{"compound": "ZrTiRh₆", "space_group": "P6₃/mmc, hexagonal", "method": "r2SCAN", "mean Bader basin volume (Zr) [Å³]": 11.4, "mean Bader basin volume (Ti) [Å³]": 9.2, "mean Bader basin volume (Rh) [Å³]": 16.0}